DFT results

r²SCAN predicts that trigonal Pd$_2$AuSn$_2$ (P3m1, no. 156) (at 3 GPa) has a density of electronic states g(E) within roughly 0.2 eV on either side of the Fermi level of 0.331 states/eV per atom.